## amorphous InGaZnO4 of low density (5.53 g/cm³), O atom (neighbours Ga at 1.86 Å (which has 4 O), Zn at 1.94 Å (4 O), In at 2.32 Å (6 O), In at 2.40 Å (6 O)), defect-free, quenched sample 4
r²SCAN results
remark: not checked against measurements; a learned potential made the glass
initial-state O 1s binding-energy shift (relative to its element's mean in the defect-free film): 0.02 eV